Calculated properties

[r2SCAN+U] MnTiO3 [R3c]: E_form = -2.80 eV/atom [observed: MnTiO3 (pyrophanite, R-3): formation enthalpy = -1360.1 kJ/mol (298.15 K)]
[r²SCAN] Na3Li2Ge3 [P63/mcm, #193]: principal plasma energy ratio ħω_p,mid/ħω_p,max = 0.49, flat-surface solar absorptance = 42 %, luminous transmittance in daylight (10 nm film) = 41 %, negative of the ratio of the real to the imaginary part of the permittivity at 532 nm = 0.48, R(532 nm) = 50 %, absolute reflectance anisotropy between polarizations at 532 nm = 21 points
[HSE] B2AsP [I-42d, #122], temperature: 300: HSE06 lattice thermal conductivity κ_lat in the c direction at 300 K from the phonon Boltzmann equation = 290.59 W/m·K
[HSE] Cu2BeSiSe4 [I-42m, #121]: calculated Eg^dir = 1.75 eV